Simulation summary

Within LC-ωPBE, SnGeBi₂Se₅ (space group R3m, rhombohedral) is found to have a computed band gap of 3.29 eV. Within optPBE-vdW, LiSnP (space group P63mc) (on the lattice of LiZnP) is found to have a computed band gap of 0.00 eV. CaAg₃Ga (space group I4mm, tetragonal) was studied in PBEsol+U, where its density of states within about 0.2 eV of the Fermi level equals 0.426 states/eV per atom. Sn₄S₂SeTe (space group C2/m, monoclinic) was studied in GGA-PBEsol, where its energy of formation equals -0.40 eV per atom. Within evGW0@r2SCAN, ScTaO₄ (scandium orthotantalate) (space group I4₁md, tetragonal) (at the lattice parameters of IrTaO₄) is found to have a computed band gap of 5.33 eV. Within rVV10, Cd₂SbAsBr₂ (space group Pm, monoclinic) is found to have a highest zone-centre vibration of the computed cell of 217.2 cm⁻¹. Li₂SnGeSe₂S₂ (space group Fmm2, orthorhombic) was studied in DSH, where its computed smallest direct gap equals 2.468 eV. Na₃MnH₆ (space group R3̄, rhombohedral) was studied in r2SCAN+rVV10, where its volume equals 10.5 Å³ per atom. ordered Rb₂Te₀.₅Se₀.₅ (space group P4/mmm, tetragonal) was studied in GGA-PBEsol (remark: doubtful), where its hole mass (harmonic mean over directions) equals 2.395 m_e. Within HSEsol, HfInSeS (space group R3m) is found to have a density of states within about 0.2 eV of the Fermi level of 0.353 states/eV per atom and a mean Fermi velocity of 6.377 10⁵ m/s. Zn₄SSeTe₂ (space group I4̄2m, tetragonal) was studied in TASK, where its mean electron mass equals 0.19 electron masses. Within MS-PBEl, InZrCu₄ (space group F4̄3m, cubic) is found to have a density of states within about 0.2 eV of the Fermi level of 0.595 states/eV per atom. Ca₄TaNbN₆ (space group C2, monoclinic) was studied in optB88-vdW, where its hole mass (harmonic mean over directions) equals 0.636 m_e. Within GGA-PBEsol, Ba₂Ca₂AgAu₃Bi₄ (space group Cm, monoclinic) is found to have a mean distance from Au to its 3 nearest neighbours of 2.849 Å and a mean distance from Ag to its 3 nearest neighbours of 2.859 Å. Within PET-MAD-S 1.6 (machine-learned potential), Ti₃C₂ (space group C2/m, monoclinic) is found to have an energy of formation of -0.95 eV per atom. Within non-SCC DFTB (tight binding), alpha-cristobalite SiO2 (space group P41212) (-0.5% biaxial strain in the (001) plane) is found to have an energy relative to the unstrained cell of 0.150 meV/atom and a mean in-plane stress, positive in tension of -0.354 GPa. CuC2P3 (space group Cmcm) was studied in HSE06+D3(BJ) (remark: doubtful: it relaxed to a cell whose proportions differ from the given one's by over 8%), where its density of states within about 0.4 eV of the Fermi level equals 0.232 states/eV per atom. Within HSE, Rb₃KNa₄S₄ (space group I4mm, tetragonal) is found to have a computed band gap of 3.40 eV. Within SevenNet-l3i5 (machine-learned potential), Sr₃AlO (space group Pm3̄m, cubic) (at the lattice parameters of Sr₃InO) (remark: without LO-TO splitting) is found to have a top optical phonon of 229 cm⁻¹. Within r2SCAN+SOC, Y₂IrAuC (space group P4/mmm, tetragonal) is found to have an energy of formation of -0.85 eV per atom. ZrNiCuAl (space group F4̄3m, cubic) (-0.75% isotropic strain within the (001) plane) was studied in r²SCAN, where its volume equals 14.4 Å³ per atom. Within r2SCAN+rVV10, HfZrTi₈Mn₂ (space group P1̄, triclinic) is found to have a volume of 16.6 Å³ per atom. Within r²SCAN, SrCoO₆Br (space group P312, trigonal) (under uniaxial strain of +0.5% in the [0001] direction) (remark: without LO-TO splitting) is found to have a top optical phonon of 710 cm⁻¹. PbGe2Te3 (space group Cm) (-2% biaxial strain in the (001) plane) was studied in GGA-PBEsol (remark: doubtful), where its static permittivity equals 150.5.